Calculated properties

1. ordered In2SSe1.5Te0.5 (Pm, #6): r2SCAN+D4 (remark: doubtful: the gap is so narrow that the bands may be inverted) electron effective mass m* 0.32 m_0
2. ScGeTaO6 (P42nm): r²SCAN electron effective mass m* 1.12 m_0
3. SiSbSe3 (R-3, #148): HSE06+D3 electron effective mass m* 0.18 m_0
4. HfGeO4 (I41/amd, #141): DFT-LDA electron effective mass m* 0.46 m_0
5. ordered Mg0.5Zn0.5InSiN3 (P1, #1): GGA-PBEsol electron effective mass m* 0.25 m_0
6. Au2HgSiSTe2Se (Cm, #8): optPBE-vdW electron effective mass m* 0.27 m_0
7. SrGeN2 (I-42d): vdW-DF-cx electron effective mass m* 0.28 m_0
8. ordered ZrIBr0.75Cl0.25 (P1, #1): HSE06+D3(BJ) (remark: doubtful) electron effective mass m* 0.64 m_0
9. SnO2 (I41/amd, #141): r²SCAN electron effective mass m* 0.28 m_0; vs experiment: SnO2 (P42/mnm): electron mass = 0.3 m_e (density-of-states)
10. CuC4N3 (Ima2, #46): rev-vdW-DF2 electron effective mass m* 2.12 m_0
11. Cs2TlCl5 (I4mm, #107): SOGGA electron effective mass m* 0.72 m_0
12. Cd2SnS4 (I-42m, #121): GGA-PBEsol electron effective mass m* 0.21 m_0
13. AgHg2AlS4 (I-42m, #121): HISS electron effective mass m* 0.18 m_0
14. Be2GeSiAs2P2 (P1): OFR2 electron effective mass m* 0.32 m_0
15. InGa2Al2N5 (I4mm): DFT-LDA (remark: doubtful: the gap is so narrow that the bands may be inverted) electron effective mass m* 0.50 m_0
16. SiS2 (P21/c, #14): HSEsol electron effective mass m* 0.54 m_0
17. Lu2SbPO8 (P-42m, #111): r²SCAN electron effective mass m* 0.66 m_0
18. YScCSe (R3m, #160): r²SCAN electron effective mass m* 0.32 m_0
19. CrGaSe3 (Cmc21, #36): r2SCAN+rVV10 electron effective mass m* 0.74 m_0
20. Te2AsPS (C2/m, #12): rVV10 electron effective mass m* 0.09 m_0
21. AsS2 (C2): rVV10 electron effective mass m* 0.57 m_0
22. CsCdBr2Cl (P4/mmm, #123): DFT-LDA electron effective mass m* 0.16 m_0
23. ZrSn3S7Se (Pm, #6), 2D sheet, 2-layer: HLE17 electron effective mass m* 0.44 m_0
24. SnGeTeS3 (P1): GGA-PBEsol electron effective mass m* 0.54 m_0
25. KAgHfS3 (Cmcm, #63): r²SCAN (remark: doubtful) electron effective mass m* 0.73 m_0
26. Cd2HgO3 (Imm2, #44): HLE17 electron effective mass m* 0.09 m_0
27. Zr3GeO8 (P-43m, #215): HSE electron effective mass m* 2.14 m_0
28. Cd4S3Te (Cm): GGA-PBEsol electron effective mass m* 0.09 m_0
29. Rb3TaS2Se2 (Fmm2, #42): MS0 electron effective mass m* 1.08 m_0
30. S (C2221, #20): HSE06+D3(BJ) electron effective mass m* 0.68 m_0
31. SbTeCl (P3m1, #156): MS2 electron effective mass m* 0.18 m_0
32. ordered Cs1.5Rb0.5Cd2OSe2 (P1, #1): r²SCAN electron effective mass m* 0.24 m_0